Computed values

## oxygen vacancy near the interface of germanium (001) with GeO2, 5.1 Å into the amorphous GeO2 from interface 2, total charge 0, reaction: Ge-Ge + a free H atom → Ge• + H-Ge, or a bridge of H
r2SCAN+rVV10 results
remark: one path at one site in one model; a doubtful saddle; may include a change elsewhere in the stack; no saddle lies above both ends; not checked against measurements
reverse activation energy: 2.15 eV

## near-interface hydrogen interstitial in a-Al2O3/bixbyite-In2O3(001), 2.3 Å into the bixbyite In2O3 from interface 1, bonded to 1 O at charge +1, bonded to 2 In at charge -1, Fermi level at the VBM of bixbyite In2O3, against H2 molecules
HSE06 results
remark: one site in one model; its depth differs with its charge; not checked against measurements
formation energy of the defect with charge q = -1: 4.20 eV

## bare TiN(100) surface, band of the symmetric C-H stretch of CH3 bonded to Si (3 modes per cell) at the reacting site after the step SiMe3Cl → SiMe3* + Cl*, in-plane cell area of 1.2 nm²
rev-vdW-DF2 results
remark: the product may have lower forms
average interatomic distance in the bonds that stretch: 1.108 Å

## SiO2(101) (α-cristobalite, 4.9 single silanols/nm²), band of the bend of SH bonded to Mo (one mode per cell) at the reacting site after the step O-MoCl4* + H2S → O-MoCl3(SH)* + HCl (earlier: MoCl5 binds at O-H and loses Cl as HCl), in-plane cell area of 1.6 nm²
PBEsol results
remark: not checked against measurements; the product may have lower forms
infrared band strength per cell for out-of-plane polarisation: 1.5 km/mol

## reactant complex of the gas-phase ligand exchange Ni(tmeda)Cl2 + SiH2I2 → Ni(tmeda)ClI + SiH2ClI, triplet; tmeda: tetramethylethylenediamine
PBE0-D3(BJ)//ωB97X-D3(BJ) (ωB97X-V for some structures) results
remark: not checked against measurements
enthalpy relative to the separated reactants at 298 K: -31.6 kJ mol⁻¹

## bare Mo(110) surface, surface Mo atom (bonded to 10 Mo, and to 2 O and C of the adsorbate; 0.2 Å above the adsorbate-free surface's top heavy atom) beside the adsorbed product of the step CCTBA → CO* + C11H10Co2O5* (CCTBA dissociates at its Co-C bond), adsorbed at an areal density of 0.89/nm²
r2SCAN+rVV10 results
remark: the product may have lower forms
length of the shortest molybdenum–molybdenum bond: 2.64 Å
upper end of the Mo–Mo bond-length range: 3.25 Å
distance from Mo to the nearest O atom of the adsorbate: 2.24 Å
longest Mo–O bond length to the adsorbate: 2.34 Å
surface–adsorbate Mo–C bond length: 2.33 Å

## a-Ga2O3, O atom (neighbours Ga at 1.86 Å (which has 4 O), Ga at 1.87 Å (4 O), Ga at 1.92 Å (4 O); 2.36 Å from the defect) at an O vacancy (charge 0; the missing O was bonded to 3 Ga; nearest metals Ga at 1.6 Å, Ga at 1.8 Å, Ga at 2.1 Å, Ga at 3.1 Å and Ga at 3.3 Å)
HSE06 on r2SCAN geometries results
remark: such values missed their lab check; a learned potential made the glass
¹⁷O QCC (C_Q): 6.70 MHz
asymmetry parameter of the nuclear quadrupole interaction: 0.44

## pristine (001) facet of m-ZrO2, surface Zr atom (bonded to 6 O; 0.9 Å below the adsorbate-free surface's top heavy atom) beside reacted EtOH (split into C2H5O (on Zr) and H (on O)), adsorbed at an areal density of 0.93/nm²
PBEsol ΔSCF on r2SCAN+rVV10 geometries results
remark: its lab check passed, but had no case like this; the surface is metastable, as it has a lower form; other products may be lower; less sure for a transition metal in a compound
zirconium 3d5/2 core-electron binding energy shift (ΔCEBE) from the same level in the substrate: 0.12 eV